DFT results

Calculations on the initial uptake of bis(tert-butylimido)bis(dimethylamido)molybdenum after the inhibitor 3-hexyne (100 Pa; a full layer wherever it stays) on adsorbate-free TiN(100) paired with non-crystalline SiO2 bearing 4.1 OH per square nanometre (precursor pressure at the surface 10 Pa) with transition-state theory on optB88-vdW//r2SCAN+rVV10 (no better than guessing on published processes) (remark: r2SCAN+rVV10 missed its lab check on sticking probabilities; first steps on ideal surfaces, not a film's selectivity; one patch of a glass that a learned potential made; the limits are for a further step that takes 1 s or no time; the slab has a lower form; this approach missed its lab check on selectivity; uptake on SiO2 may be too high; uptake on TiN(100) is rough) yield a lower limit of log10 of the uptake rate on TiN(100) over that on SiO2 at 350 °C of -24.6 and a log10(r_TiN(100)/r_SiO2) upper bound (350 °C) of -22.4.